Relaxed structures from a DFT study of Mn on In's site at the P core of the perfect 60° dislocation in InP (F-43m)

They can include metastable forms and reference structures, such as a clean host or a free molecule. Learned potentials proposed many of the starting structures, and made any amorphous part.

The defect in the dipole's cell (In287MnP288, charge -2, net moment 4 μB), relaxed in r2SCAN:
576
Lattice="19.6787 -20.5315 -0.9592 23.5939 20.5315 0.4259 0 0 16.707" pbc="T T T"
P 23.933 -3.851 -0.059
In 19.042 -2.979 -0.065
In 26.345 -2.987 -0.055
P 16.702 -3.887 0.04
P 21.712 -7.262 0.127
P 29.092 -7.189 0.139
In 24.118 -6.411 0.093
P 31.582 -3.565 0.083
P 21.532 -17.537 0.207
In 23.998 -16.676 0.187
P 24.146 -14.101 0.222
In 26.594 -13.269 0.223
P 26.646 -10.677 0.193
In 21.78 -9.823 0.202
In 29.08 -9.803 0.217
In 16.903 -6.423 0.21
In 31.519 -6.217 0.19
In 16.809 -16.688 0.269
P 16.952 -14.132 0.34
In 19.348 -13.249 0.263
P 19.38 -10.691 0.264
P 11.428 -0.648 0.264
In 14.621 -9.852 0.401
P 14.547 -7.322 0.41
In 34.216 -2.882 0.398
P 12.244 -10.721 0.539
In 12.057 -3.093 0.474
In 9.822 -6.603 0.641
P 42.171 -0.471 0.572
In 37.497 0.422 0.593
P 35.034 -0.416 0.661
P 7.41 -7.332 0.77
P 9.787 -4.117 0.789
P 38.006 2.948 0.77
In 5.364 -2.932 0.927
In 35.856 7.293 0.895
In 33.443 4.053 0.953
P 33.44 6.563 1.014
P 6.051 -0.45 1.129
In 8.59 0.365 1.134
In 1.356 0.458 1.086
P 31.078 3.21 1.137
In 31.017 10.685 1.114
P 9.218 2.893 1.194
In 28.656 7.362 1.204
P 28.616 9.884 1.224
In 11.789 3.594 1.273
P 11.775 6.25 1.255
P 26.311 6.417 1.318
In 14.185 7.205 1.32
P 14.209 9.824 1.257
P 21.487 9.808 1.346
In 16.645 10.669 1.325
In 23.886 10.69 1.315
P 23.953 13.246 1.349
P 16.728 13.252 1.324
In 26.347 14.157 1.302
P 16.854 2.95 1.444
In 26.453 3.869 1.375
P 19.115 6.384 1.386
In 21.519 7.245 1.377
In 19.175 14.09 1.365
P 19.409 16.651 1.427
P 26.547 16.702 1.395
In 21.869 17.545 1.433
P 14.926 -0.564 1.469
P 24.107 2.956 1.479
In 19.26 3.817 1.477
In 17.26 0.397 1.636
P 22.156 -0.468 1.723
P 29.314 -0.424 1.709
In 24.521 0.421 1.712
In 31.459 0.813 1.865
P 20.278 -3.855 2.044
In 22.66 -2.994 2.003
P 27.679 -3.804 2.07
In 15.498 -3.01 2.115
In 30.123 -2.886 2.108
P 25.374 -7.249 2.194
In 20.485 -6.406 2.209
In 27.797 -6.38 2.21
P 17.945 -17.572 2.348
In 20.366 -16.667 2.3
P 20.528 -14.106 2.346
In 22.948 -13.242 2.31
P 22.994 -10.674 2.292
P 30.279 -10.725 2.319
In 25.416 -9.825 2.274
P 18.107 -7.283 2.299
P 32.731 -7.162 2.303
In 15.802 -13.245 2.44
In 18.188 -9.83 2.357
In 35.204 -6.39 2.448
P 15.806 -10.705 2.477
In 13.362 -6.489 2.518
P 13.224 -3.972 2.535
P 35.399 -3.815 2.494
In 11.048 -9.912 2.643
In 37.916 -2.994 2.559
P 11.012 -7.404 2.71
P 38.599 -0.494 2.674
In 41.045 0.426 2.663
In 34.035 0.65 2.796
In 6.288 -6.438 2.877
In 8.78 -3.17 2.916
In 36.938 3.899 2.874
P 6.376 -3.906 3.002
P 34.547 3.14 3.018
P 37.011 6.431 2.967
In 32.254 7.368 3.119
P 2.461 -0.43 3.185
In 4.934 0.459 3.21
P 5.488 2.992 3.248
In 29.92 4.056 3.233
P 32.218 9.882 3.186
P 9.535 -0.73 3.28
In 8.001 3.79 3.272
P 8.108 6.379 3.284
P 29.858 6.568 3.281
In 10.572 7.182 3.33
In 13.005 10.745 3.33
In 27.444 10.732 3.324
In 13.551 0.248 3.425
P 13.137 2.834 3.388
P 15.451 6.364 3.426
In 25.115 7.275 3.409
P 17.862 9.805 3.42
P 25.068 9.827 3.398
In 20.282 10.662 3.435
P 27.481 13.268 3.38
In 22.782 14.111 3.444
P 27.647 3.005 3.469
In 15.549 3.774 3.501
P 22.735 6.391 3.469
In 17.872 7.227 3.464
P 20.365 13.227 3.452
P 23.012 16.667 3.517
In 25.436 17.591 3.492
P 20.515 2.962 3.584
In 22.896 3.835 3.555
P 18.542 -0.463 3.768
P 25.752 -0.471 3.835
In 20.913 0.418 3.779
In 28.081 0.488 3.758
P 23.931 -3.852 4.118
In 19.049 -2.98 4.115
In 26.343 -2.987 4.122
P 16.71 -3.888 4.224
P 21.711 -7.262 4.305
P 29.092 -7.19 4.315
In 24.117 -6.412 4.271
P 31.583 -3.565 4.259
P 21.525 -17.535 4.386
In 16.81 -16.688 4.447
In 23.986 -16.664 4.38
P 24.143 -14.094 4.402
In 26.59 -13.263 4.409
In 19.348 -13.249 4.442
P 19.379 -10.691 4.442
P 26.645 -10.674 4.371
In 21.78 -9.824 4.38
In 29.08 -9.804 4.394
In 16.906 -6.425 4.389
In 31.52 -6.217 4.367
P 11.424 -0.638 4.426
P 16.952 -14.131 4.518
In 14.623 -9.856 4.581
P 14.551 -7.327 4.595
In 12.062 -3.091 4.642
In 34.219 -2.881 4.574
P 12.245 -10.721 4.713
In 9.827 -6.619 4.82
P 42.158 -0.47 4.751
P 35.043 -0.418 4.839
In 37.504 0.421 4.77
P 7.411 -7.335 4.947
P 38.008 2.948 4.948
P 9.801 -4.133 4.977
In 5.361 -2.933 5.108
In 33.442 4.054 5.13
In 35.856 7.293 5.07
P 33.44 6.564 5.19
P 6.042 -0.448 5.313
In 8.575 0.379 5.337
In 1.334 0.463 5.276
P 31.076 3.214 5.312
In 31.017 10.682 5.291
P 9.215 2.896 5.373
P 11.774 6.249 5.433
In 28.657 7.36 5.382
P 14.208 9.823 5.434
P 28.615 9.883 5.401
In 11.794 3.597 5.456
P 26.311 6.417 5.495
In 14.186 7.204 5.498
P 21.486 9.807 5.523
In 16.644 10.668 5.502
In 23.885 10.689 5.492
P 23.952 13.246 5.526
P 16.727 13.251 5.5
In 19.173 14.09 5.542
In 26.345 14.155 5.48
P 14.922 -0.563 5.646
P 16.855 2.95 5.623
In 26.454 3.869 5.551
P 19.115 6.384 5.562
In 21.519 7.245 5.554
P 19.406 16.651 5.604
P 26.545 16.702 5.572
In 21.864 17.545 5.612
P 24.107 2.956 5.656
In 19.261 3.817 5.654
In 17.259 0.397 5.813
P 22.156 -0.468 5.904
P 29.312 -0.424 5.883
In 24.522 0.421 5.891
In 31.462 0.809 6.008
P 20.278 -3.855 6.226
P 27.679 -3.805 6.246
In 22.661 -2.994 6.182
In 15.497 -3.009 6.294
In 30.123 -2.885 6.283
P 25.375 -7.25 6.371
In 20.485 -6.406 6.388
In 27.797 -6.38 6.386
P 17.945 -17.572 6.527
In 20.366 -16.668 6.485
P 20.528 -14.107 6.525
In 22.948 -13.242 6.495
P 22.994 -10.674 6.47
P 30.279 -10.726 6.496
In 18.187 -9.829 6.536
In 25.416 -9.825 6.454
P 18.106 -7.281 6.48
P 32.731 -7.163 6.479
In 15.802 -13.245 6.618
In 35.204 -6.39 6.626
P 15.805 -10.704 6.659
In 13.36 -6.482 6.696
P 13.218 -3.962 6.713
P 35.399 -3.815 6.672
In 37.917 -2.995 6.738
In 11.051 -9.919 6.82
P 11.017 -7.412 6.889
P 38.599 -0.494 6.856
In 41.045 0.426 6.85
In 34.028 0.649 6.966
In 6.287 -6.442 7.054
In 8.775 -3.177 7.095
In 36.937 3.901 7.05
P 37.01 6.433 7.144
P 6.372 -3.91 7.179
P 34.546 3.138 7.194
In 32.254 7.366 7.296
P 2.454 -0.43 7.362
In 4.925 0.458 7.402
P 5.487 2.99 7.427
In 29.921 4.053 7.411
P 32.219 9.88 7.363
P 9.519 -0.735 7.457
In 8 3.786 7.466
P 8.108 6.376 7.462
P 29.858 6.565 7.458
In 10.572 7.181 7.511
In 13.005 10.745 7.508
In 27.443 10.731 7.501
In 13.554 0.248 7.609
P 13.137 2.835 7.569
P 27.647 3.005 7.646
P 15.45 6.365 7.604
P 22.734 6.39 7.646
In 17.872 7.227 7.641
In 25.115 7.274 7.586
P 17.862 9.805 7.597
P 25.067 9.826 7.574
In 20.282 10.662 7.612
P 20.364 13.227 7.628
P 27.48 13.267 7.557
In 22.781 14.111 7.621
In 15.548 3.775 7.679
In 22.895 3.834 7.732
P 23.011 16.666 7.693
In 25.433 17.59 7.672
P 20.514 2.962 7.762
P 18.532 -0.461 7.949
In 28.086 0.489 7.935
P 25.756 -0.47 8.012
In 20.906 0.417 7.957
P 23.933 -3.851 8.295
In 19.044 -2.979 8.294
In 26.345 -2.987 8.299
In 24.118 -6.411 8.448
P 16.702 -3.882 8.407
P 31.582 -3.565 8.436
P 26.647 -10.679 8.549
P 21.712 -7.262 8.482
P 29.092 -7.19 8.492
In 31.52 -6.217 8.544
P 21.531 -17.536 8.567
In 16.809 -16.688 8.625
In 23.997 -16.675 8.573
P 24.146 -14.101 8.582
In 26.595 -13.272 8.594
In 19.348 -13.249 8.62
P 19.38 -10.691 8.619
In 21.78 -9.823 8.557
In 29.08 -9.804 8.572
In 16.902 -6.42 8.569
P 11.414 -0.628 8.592
P 16.952 -14.132 8.695
In 14.62 -9.847 8.76
P 14.545 -7.316 8.777
In 12.052 -3.08 8.824
In 34.217 -2.882 8.751
P 12.244 -10.719 8.895
P 42.169 -0.471 8.932
In 37.497 0.422 8.947
In 9.826 -6.624 8.994
P 35.034 -0.416 9.013
P 7.41 -7.337 9.124
P 38.005 2.949 9.124
P 9.799 -4.141 9.151
In 35.856 7.295 9.249
In 5.36 -2.934 9.29
In 33.443 4.054 9.306
P 33.44 6.564 9.368
P 6.038 -0.453 9.488
In 8.58 0.361 9.536
In 1.352 0.459 9.468
P 31.078 3.213 9.49
In 31.016 10.681 9.468
P 9.217 2.885 9.554
In 11.787 3.594 9.637
P 11.774 6.25 9.612
In 28.656 7.359 9.558
P 14.209 9.823 9.611
P 28.615 9.882 9.577
In 26.453 3.868 9.728
P 19.114 6.383 9.739
P 26.31 6.416 9.671
In 14.185 7.205 9.677
In 21.518 7.244 9.731
P 21.486 9.807 9.7
In 16.645 10.668 9.68
In 23.884 10.689 9.669
P 23.951 13.245 9.702
P 16.728 13.251 9.678
In 19.175 14.09 9.72
In 26.344 14.155 9.658
P 26.543 16.701 9.749
P 14.896 -0.551 9.842
P 16.851 2.952 9.802
P 24.107 2.956 9.833
In 19.258 3.816 9.831
P 19.409 16.651 9.782
In 21.869 17.545 9.792
In 17.241 0.399 9.993
P 22.156 -0.468 10.079
P 29.314 -0.423 10.061
In 24.521 0.421 10.067
In 31.46 0.813 10.206
P 20.278 -3.855 10.401
P 27.68 -3.804 10.423
In 22.661 -2.994 10.358
P 25.375 -7.249 10.547
In 15.482 -2.999 10.474
In 30.124 -2.885 10.46
P 22.995 -10.674 10.646
In 25.417 -9.825 10.629
In 20.486 -6.406 10.564
In 27.798 -6.38 10.563
P 17.944 -17.573 10.703
In 20.367 -16.668 10.661
P 20.529 -14.107 10.702
In 22.95 -13.243 10.67
P 30.28 -10.723 10.672
In 18.188 -9.829 10.711
P 18.107 -7.281 10.655
P 32.732 -7.161 10.656
In 15.801 -13.245 10.794
P 15.806 -10.704 10.833
In 35.205 -6.389 10.803
P 35.399 -3.814 10.848
In 13.35 -6.462 10.878
P 13.2 -3.94 10.905
In 37.917 -2.994 10.914
In 11.049 -9.909 11
P 38.598 -0.493 11.03
In 41.043 0.426 11.024
P 11.01 -7.402 11.073
In 34.032 0.65 11.147
In 6.281 -6.444 11.231
In 36.937 3.901 11.227
In 8.759 -3.183 11.262
P 37.01 6.433 11.321
P 6.359 -3.92 11.36
P 34.546 3.14 11.371
P 2.489 -0.433 11.546
In 32.254 7.369 11.473
P 32.219 9.883 11.541
In 4.99 0.431 11.627
P 5.508 2.978 11.61
In 29.92 4.056 11.587
P 8.115 6.361 11.641
P 29.858 6.568 11.635
P 9.393 -0.747 11.676
In 8.036 3.756 11.683
In 10.57 7.184 11.69
In 13.005 10.747 11.684
In 27.441 10.727 11.678
P 27.476 13.261 11.733
In 13.477 0.25 11.793
P 13.124 2.844 11.755
P 27.648 3.005 11.823
P 15.45 6.365 11.781
P 22.733 6.389 11.822
In 17.871 7.227 11.818
In 25.114 7.273 11.763
P 17.863 9.805 11.774
P 25.066 9.823 11.751
In 20.283 10.662 11.789
P 20.367 13.227 11.806
In 22.784 14.112 11.799
P 20.513 2.961 11.938
In 15.538 3.773 11.857
In 22.895 3.833 11.909
P 23.018 16.667 11.872
In 25.443 17.594 11.855
P 18.534 -0.462 12.119
In 20.907 0.417 12.131
In 28.084 0.489 12.111
P 25.755 -0.471 12.188
P 23.933 -3.851 12.471
In 19.043 -2.979 12.468
In 26.345 -2.987 12.475
In 24.118 -6.412 12.624
P 16.702 -3.884 12.576
P 31.583 -3.564 12.613
P 21.532 -17.539 12.741
In 24 -16.674 12.734
P 26.648 -10.677 12.724
In 21.781 -9.823 12.733
In 29.081 -9.803 12.747
P 21.712 -7.262 12.658
P 29.093 -7.189 12.669
In 16.902 -6.42 12.742
In 31.52 -6.216 12.72
In 16.809 -16.688 12.8
P 24.149 -14.099 12.756
In 26.599 -13.269 12.761
In 19.348 -13.248 12.795
P 19.38 -10.691 12.795
P 11.294 -0.598 12.772
P 16.952 -14.132 12.87
In 14.62 -9.849 12.932
P 14.546 -7.32 12.945
In 34.218 -2.881 12.928
In 12.012 -3.042 13.009
P 12.244 -10.719 13.071
P 42.166 -0.471 13.106
In 37.5 0.422 13.124
In 9.821 -6.605 13.18
P 35.039 -0.417 13.192
P 7.408 -7.334 13.302
P 9.773 -4.123 13.342
P 38.006 2.949 13.301
In 35.855 7.295 13.425
In 5.372 -2.884 13.465
In 33.442 4.055 13.483
P 33.439 6.564 13.544
In 1.351 0.455 13.632
In 31.016 10.684 13.646
P 6.219 -0.468 13.655
Mn 8.717 0.352 13.715
P 9.252 2.797 13.732
P 31.076 3.213 13.666
In 28.657 7.36 13.736
In 11.747 3.61 13.81
P 11.782 6.263 13.788
P 26.31 6.416 13.848
P 14.212 9.829 13.788
P 28.615 9.882 13.755
In 23.886 10.69 13.846
In 26.351 14.161 13.835
In 26.454 3.869 13.905
P 19.114 6.383 13.916
In 14.188 7.211 13.852
In 21.518 7.245 13.907
P 21.487 9.807 13.877
In 16.647 10.672 13.856
P 23.956 13.247 13.879
P 16.729 13.254 13.854
In 19.176 14.091 13.896
P 26.563 16.704 13.926
P 14.9 -0.559 13.991
P 16.85 2.951 13.976
P 24.107 2.956 14.01
In 19.257 3.816 14.007
P 19.409 16.652 13.958
In 21.869 17.545 13.966
P 29.313 -0.424 14.237
In 17.24 0.396 14.159
In 24.522 0.421 14.243
P 22.156 -0.468 14.254
In 31.46 0.811 14.374
In 22.66 -2.994 14.534
P 20.278 -3.855 14.575
P 27.68 -3.804 14.6
In 15.48 -3.003 14.642
In 30.124 -2.885 14.637
P 25.375 -7.249 14.724
In 20.485 -6.406 14.739
In 27.797 -6.38 14.74
In 20.367 -16.668 14.831
In 22.95 -13.242 14.842
P 22.995 -10.673 14.822
P 30.28 -10.722 14.85
In 25.417 -9.825 14.804
P 18.107 -7.282 14.829
P 32.732 -7.16 14.833
P 17.945 -17.573 14.879
P 20.529 -14.107 14.877
In 18.188 -9.83 14.887
In 15.801 -13.245 14.969
P 15.806 -10.704 15.007
In 13.353 -6.473 15.044
In 35.205 -6.388 14.979
P 35.399 -3.814 15.025
P 13.201 -3.954 15.054
In 37.917 -2.994 15.09
In 11.048 -9.912 15.176
P 11.011 -7.405 15.246
P 38.598 -0.493 15.207
In 41.044 0.426 15.199
In 34.03 0.65 15.321
In 6.293 -6.423 15.407
In 8.773 -3.089 15.45
In 36.937 3.901 15.404
P 6.384 -3.895 15.529
P 34.546 3.139 15.548
P 37.01 6.432 15.497
P 2.492 -0.435 15.709
In 4.997 0.427 15.683
In 32.254 7.368 15.651
P 32.218 9.881 15.717
P 9.579 -0.664 15.769
P 5.509 2.976 15.773
In 8.034 3.764 15.764
In 29.921 4.053 15.765
P 8.114 6.366 15.812
P 29.859 6.565 15.813
P 13.13 2.841 15.911
In 10.57 7.186 15.86
In 25.115 7.276 15.939
P 17.863 9.805 15.95
P 25.07 9.828 15.928
In 13.006 10.747 15.861
In 27.445 10.736 15.854
P 27.486 13.272 15.911
In 13.54 0.252 15.963
P 27.647 3.005 16
In 15.54 3.774 16.032
P 15.452 6.366 15.957
P 22.735 6.391 15.999
In 17.872 7.228 15.995
In 20.283 10.662 15.965
P 20.367 13.228 15.982
In 22.784 14.112 15.974
P 23.018 16.667 16.046
In 25.443 17.593 16.018
P 20.514 2.962 16.114
In 22.895 3.834 16.085
P 18.533 -0.463 16.291
In 20.906 0.416 16.306
In 28.086 0.489 16.289
P 25.756 -0.47 16.365
